RPBE predicts that the (011̄) face of InVO₄ [P1̄] (remark: relaxed again to a volume 9% larger than its try's) has a RPBE adsorption energy of NH₃ of -1.25 eV.